Task: estimate the transition-state theory on RPBE//r²SCAN+rVV10 result for the etch step (*O)2SiF2 + HCl(g) → (*O)SiClF2 + *OH (HCl breaking the Si-O back bond; once the site has reacted with 1 HF) on α-quartz SiO2(10-10) with 7.6 vicinal silanols per nm² (1.31 nm² cell) (remark: r2SCAN+rVV10 missed its lab check on barriers).
Answer: log10 of the forward rate per vacant site (s⁻¹) from the gas at a reactant partial pressure of 1 Torr and 25 °C -26.2, log10 of the forward rate per vacant site (s⁻¹) from the gas at a reactant partial pressure of 1 Torr and 250 °C -14.1 and log10 of the forward rate per vacant site (s⁻¹) from the gas at a reactant partial pressure of 1 Torr and 600 °C -7.6